Calculations on TaAlSn (Imma) with vdW-DF-cx (remark: doubtful: it includes the strain energy of another functional's geometry) yield a TaSn2–TaAl2 mixing energy (I4/mcm endmembers as reference) of 54.59 meV/atom.